Simulation summary

Formula & System & Functional & Remark & QTAIM charge of the Al atom [e] & Total Bader charge on the ligands [e] & Outward displacement of the Al atom [Å] & Shortest Al–surface bond length [Å] & Residual coordination number of the Al atom to the surface \\
\hline
α-AlF3(01-12) at its sixfold site & top Al atom (originally bonded to 6 F) carrying 1 CO, 1.92 nm² cell & r2SCAN+rVV10 & a state may be metastable & 2.64 & 0.01 & -0.18 & 1.75 & 5 \\